intermetallic Nb<sub>2</sub>CrMo<sub>3</sub> (R-3m, no. 166) by OFR2 => formation enthalpy 0.09 eV per atom
Ba<sub>3</sub>SiS<sub>4</sub>O (R3m, no. 160) by r²SCAN => formation enthalpy -2.18 eV per atom
Cu<sub>4</sub>CrFeSi<sub>2</sub>Se<sub>8</sub> (Amm2, no. 38) by MACE-MPA-0 (machine-learned potential) => formation enthalpy -0.26 eV per atom
calcium magnesium mercury arsenide (Ca<sub>3</sub>MgHg<sub>4</sub>As<sub>4</sub>) (P1, no. 1) by HSE06 => formation enthalpy -0.61 eV per atom
intermetallic ScPd<sub>5</sub>Zn<sub>4</sub> (P4/mmm, no. 123) by HSE06 (remark: doubtful: it includes the strain energy of another functional's geometry) => formation enthalpy -0.78 eV per atom
MoReS<sub>3</sub>Se (P2/m, no. 10) by rev-vdW-DF2 (remark: doubtful: it includes the strain energy of another functional's geometry) => formation enthalpy -0.69 eV per atom
Nb<sub>8</sub>SeS<sub>3</sub> (I4mm, no. 107) by HSE06+D3(BJ) => formation enthalpy -0.83 eV per atom
C15 NbCr<sub>2</sub> by optB88-vdW (remark: doubtful: it includes the strain energy of another functional's geometry) => formation enthalpy -0.02 eV per atom; vs experiment: formation enthalpy = -5 kcal/mol (298 K)
strontium scandium sulfide (SrSc<sub>2</sub>S<sub>4</sub>) (Cmcm, no. 63) by rMS-RPBEl (remark: doubtful: it includes the strain energy of another functional's geometry) => formation enthalpy -1.98 eV per atom
intermetallic PtNiCuRu (Imm2, no. 44) by rVV10 (remark: doubtful: it includes the strain energy of another functional's geometry) => formation enthalpy 0.17 eV per atom
intermetallic SrPd<sub>2</sub>In (P6<sub>3</sub>/mmc, no. 194) by r²SCAN => formation enthalpy -0.70 eV per atom
Zr3As2 (Pnma) by r2SCAN+D3(BJ)-ATM => formation enthalpy -1.24 eV per atom
IrPTe (Pmn2<sub>1</sub>, no. 31) by HSE06 (remark: doubtful: it includes the strain energy of another functional's geometry) => formation enthalpy -0.66 eV per atom
zirconium molybdenum germanide (Zr<sub>2</sub>MoGe<sub>2</sub>) (P4/mbm, no. 127) by GGA-PBEsol => formation enthalpy -0.75 eV per atom
Cu<sub>3</sub>AgGe<sub>2</sub>S<sub>6</sub> (P1, no. 1) by HSE06 (remark: doubtful: it includes the strain energy of another functional's geometry) => formation enthalpy -0.37 eV per atom
NbVO5 (Pmn21) by rVV10 => formation enthalpy -2.62 eV per atom
intermetallic Ag<sub>3</sub>In (I4/mmm, no. 139) by r²SCAN => formation enthalpy -0.05 eV per atom
ZrTiPdIn (P4mm) by r²SCAN => formation enthalpy -0.43 eV per atom
intermetallic Sc<sub>2</sub>Fe<sub>3</sub>Al (P6<sub>3</sub>/mmc, no. 194) by r²SCAN (remark: doubtful) => formation enthalpy -0.26 eV per atom
zirconium indium boride (Zr<sub>3</sub>InB) (Pm-3m, no. 221) by GGA-PBEsol => formation enthalpy -0.45 eV per atom
intermetallic RhPd (P-3m1, no. 164) by PET-OMat-S (machine-learned potential) => formation enthalpy 0.06 eV per atom
Cs<sub>2</sub>TeO<sub>2</sub>F<sub>4</sub> (C2/m, no. 12) by SevenNet-l3i5 (machine-learned potential) => formation enthalpy -2.10 eV per atom
Bi<sub>6</sub>Se<sub>4</sub>S<sub>2</sub>Te<sub>3</sub> (Cm, no. 8) by r2SCAN+D3(BJ) => formation enthalpy -0.39 eV per atom
W2Co3Pt4 (C2/m) by PET-OMat-S (machine-learned potential) => formation enthalpy -0.18 eV per atom